V3CAs (Cmcm, no. 63) / r2SCAN meta-GGA / mean atoms-in-molecules (AIM) charge on V: 1.09 e / mean atoms-in-molecules (AIM) charge on C: -1.86 e / mean atoms-in-molecules (AIM) charge on As: -1.42 e
NpK3Rb2S6 (C2/m, no. 12) / r2SCAN+rVV10 / mean atoms-in-molecules (AIM) charge on Rb: 0.80 e / mean atoms-in-molecules (AIM) charge on K: 0.82 e / mean atoms-in-molecules (AIM) charge on Np: 2.03 e / mean atoms-in-molecules (AIM) charge on S: -1.01 e
Cu3RhY2 (Fmmm, no. 69) / r2SCAN meta-GGA / mean atoms-in-molecules (AIM) charge on Y: 1.72 e / mean atoms-in-molecules (AIM) charge on Rh: -1.42 e / mean atoms-in-molecules (AIM) charge on Cu: -0.67 e
AlLiSeS (Cc, no. 9) / r2SCAN meta-GGA / mean atoms-in-molecules (AIM) charge on Li: 0.89 e / mean atoms-in-molecules (AIM) charge on Al: 2.30 e / mean atoms-in-molecules (AIM) charge on Se: -1.56 e / mean atoms-in-molecules (AIM) charge on S: -1.63 e
ScNiRhSi2 (I-4m2) / r2SCAN meta-GGA / mean atoms-in-molecules (AIM) charge on Sc: 1.63 e / mean atoms-in-molecules (AIM) charge on Ni: -0.39 e / mean atoms-in-molecules (AIM) charge on Rh: -1.37 e / mean atoms-in-molecules (AIM) charge on Si: 0.06 e
MnKPSe5 (C2/m, no. 12) / r2SCAN+rVV10 / mean atoms-in-molecules (AIM) charge on K: 0.83 e / mean atoms-in-molecules (AIM) charge on Mn: 1.15 e / mean atoms-in-molecules (AIM) charge on P: 0.49 e / mean atoms-in-molecules (AIM) charge on Se: -0.49 e
Pt2Mg4Y (P42/mnm, no. 136) / r2SCAN meta-GGA / mean atoms-in-molecules (AIM) charge on Y: 1.76 e / mean atoms-in-molecules (AIM) charge on Mg: 1.46 e / mean atoms-in-molecules (AIM) charge on Pt: -3.80 e
AlTi2Sc (Cmcm, no. 63) / r2SCAN meta-GGA / mean atoms-in-molecules (AIM) charge on Sc: 1.32 e / mean atoms-in-molecules (AIM) charge on Ti: 0.25 e / mean atoms-in-molecules (AIM) charge on Al: -1.83 e
Sn4Cu4Ce3 (Immm, no. 71) / r2SCAN meta-GGA / mean atoms-in-molecules (AIM) charge on Ce: 1.40 e / mean atoms-in-molecules (AIM) charge on Cu: -0.32 e / mean atoms-in-molecules (AIM) charge on Sn: -0.73 e
Ba4CaH10 (R-3m) / r2SCAN meta-GGA / mean atoms-in-molecules (AIM) charge on Ba: 1.47 e / mean atoms-in-molecules (AIM) charge on Ca: 1.55 e / mean atoms-in-molecules (AIM) charge on H: -0.74 e
AuY6Te2 (P-62m, no. 189) / r2SCAN+rVV10 / mean atoms-in-molecules (AIM) charge on Y: 1.08 e / mean atoms-in-molecules (AIM) charge on Au: -2.70 e / mean atoms-in-molecules (AIM) charge on Te: -1.89 e
Li2MnCr(PO4)2 (P21/m) / r2SCAN+U / mean atoms-in-molecules (AIM) charge on Li: 0.91 e / mean atoms-in-molecules (AIM) charge on Mn: 1.60 e / mean atoms-in-molecules (AIM) charge on Cr: 1.55 e / mean atoms-in-molecules (AIM) charge on P: 3.86 e / mean atoms-in-molecules (AIM) charge on O: -1.59 e
Na2SeO4 (Fddd, no. 70) / r2SCAN meta-GGA / mean atoms-in-molecules (AIM) charge on Na: 0.90 e / mean atoms-in-molecules (AIM) charge on Se: 2.96 e / mean atoms-in-molecules (AIM) charge on O: -1.19 e
Ta3RhS6 (P6322, no. 182) / r2SCAN meta-GGA / mean atoms-in-molecules (AIM) charge on Rh: 0.50 e / mean atoms-in-molecules (AIM) charge on Ta: 1.69 e / mean atoms-in-molecules (AIM) charge on S: -0.93 e
InY4S2 (Cmcm, no. 63) / r2SCAN+rVV10 / mean atoms-in-molecules (AIM) charge on Y: 1.48 e / mean atoms-in-molecules (AIM) charge on In: -2.14 e / mean atoms-in-molecules (AIM) charge on S: -1.79 e
Sr2I3Br (C2/m) / r2SCAN+rVV10 / mean atoms-in-molecules (AIM) charge on Sr: 1.57 e / mean atoms-in-molecules (AIM) charge on I: -0.77 e / mean atoms-in-molecules (AIM) charge on Br: -0.83 e
Cu3AsS4 (P-43m) / r2SCAN meta-GGA / mean atoms-in-molecules (AIM) charge on Cu: 0.57 e / mean atoms-in-molecules (AIM) charge on As: 0.95 e / mean atoms-in-molecules (AIM) charge on S: -0.67 e
Ni2MnMoP4 (Pmm2, no. 25) / r2SCAN meta-GGA / mean atoms-in-molecules (AIM) charge on Mo: 0.91 e / mean atoms-in-molecules (AIM) charge on Mn: 0.76 e / mean atoms-in-molecules (AIM) charge on Ni: 0.22 e / mean atoms-in-molecules (AIM) charge on P: -0.53 e
AlCa3N3 (Cmcm, no. 63) / r2SCAN meta-GGA / mean atoms-in-molecules (AIM) charge on Ca: 1.44 e / mean atoms-in-molecules (AIM) charge on Al: 2.23 e / mean atoms-in-molecules (AIM) charge on N: -2.18 e
SnZn2Pt2RhY3 (Amm2, no. 38) / r2SCAN meta-GGA / mean atoms-in-molecules (AIM) charge on Y: 1.74 e / mean atoms-in-molecules (AIM) charge on Rh: -1.28 e / mean atoms-in-molecules (AIM) charge on Pt: -1.85 e / mean atoms-in-molecules (AIM) charge on Zn: -0.07 e / mean atoms-in-molecules (AIM) charge on Sn: -0.08 e
In6CaTe10 (C2, no. 5) / r2SCAN+rVV10 / mean atoms-in-molecules (AIM) charge on Ca: 1.49 e / mean atoms-in-molecules (AIM) charge on In: 0.79 e / mean atoms-in-molecules (AIM) charge on Te: -0.63 e
SrBa2Li4P4 (Immm, no. 71) / r2SCAN meta-GGA / mean atoms-in-molecules (AIM) charge on Li: 0.86 e / mean atoms-in-molecules (AIM) charge on Ba: 1.21 e / mean atoms-in-molecules (AIM) charge on Sr: 1.44 e / mean atoms-in-molecules (AIM) charge on P: -1.83 e
NiSb(PO4)2 (P21/m) / r2SCAN+U / mean atoms-in-molecules (AIM) charge on Ni: 1.45 e / mean atoms-in-molecules (AIM) charge on Sb: 2.55 e / mean atoms-in-molecules (AIM) charge on P: 3.86 e / mean atoms-in-molecules (AIM) charge on O: -1.46 e
Sc6ZnAl3 (P21/m) / r2SCAN meta-GGA / mean atoms-in-molecules (AIM) charge on Sc: 1.21 e / mean atoms-in-molecules (AIM) charge on Zn: -1.95 e / mean atoms-in-molecules (AIM) charge on Al: -1.78 e